DFT results

CaMgGeSiN<sub>4</sub> [#1], (2,2) superlattice; DFT-HSE06; CBM effective mass: 0.32 m_e
Mg<sub>2</sub>SeS [#29], (2,2) superlattice; DFT-PBEsol; CBM effective mass: 0.22 m_e
TiGeO<sub>4</sub> [#141]; TM; CBM effective mass: 3.12 m_e
CaPb<sub>2</sub>Se<sub>3</sub> [#71]; DFT-PBEsol; CBM effective mass: 0.21 m_e
Cu<sub>2</sub>C<sub>2</sub>N<sub>2</sub>SeS [#6], (1,1) superlattice; revTPSS; CBM effective mass: 0.48 m_e
CsRbCu2SSe [Cm], 2 + 2 superlattice; DFT-PBEsol; CBM effective mass: 0.35 m_e
AgScS<sub>2</sub> [#122]; DFT-r2SCAN; CBM effective mass: 0.92 m_e
TiBrClI<sub>2</sub> [#65], (1,1) superlattice; rev-vdW-DF2 (remark: doubtful: the gap is so narrow that the bands may be inverted); CBM effective mass: 0.39 m_e
Rb<sub>2</sub>MnBr<sub>2</sub>Cl<sub>2</sub> [#35], (2,2) superlattice; DFT-r2SCAN (remark: not the ground state; doubtful); CBM effective mass: 1.23 m_e
AgAuGa2S4 [I-4], 1 + 1 superlattice; mTASK; CBM effective mass: 0.18 m_e
In<sub>2</sub>SeS [#10], (1,1) superlattice; DFT-HSE06; CBM effective mass: 0.31 m_e
Na<sub>2</sub>SrCaSb<sub>2</sub> [#115], (2,2) superlattice; DFT-r2SCAN (remark: doubtful); CBM effective mass: 0.60 m_e
CuAgO3 [P2], 2 + 2 superlattice; DFT-r2SCAN; CBM effective mass: 1.06 m_e
Pb2H2O2ClBr [P3m1]; SCAN; CBM effective mass: 0.54 m_e
alpha-PtO<sub>2</sub> [#164]; HISS+SOC; CBM effective mass: 0.89 m_e
SiGeS4 [P21]; vdW-DF-C09; CBM effective mass: 1.23 m_e